With r2SCAN meta-GGA, we obtain for substitutional nitrogen on the oxygen site complexed with substitutional chlorine on the oxygen site (N_{O}–Cl_{O}) in alpha-aluminum oxide [R3̄c] (defect charge of +2) a Bader partial charge q on one aluminum atom lying 2.7 Å from the defect center of 2.50 e, a Bader partial charge q on one aluminum atom lying 2.8 Å from the defect center of 2.49 e, a Bader partial charge q on one oxygen atom lying 3.0 Å from the defect center of -1.67 e, a Bader partial charge q on one oxygen atom lying 3.1 Å from the defect center of -1.68 e, a mean QTAIM charge q(O) of 2 atoms 3.2 Å from the centre of the defect of -1.67 e and a Bader partial charge q on one oxygen atom lying 3.3 Å from the defect center of -1.67 e.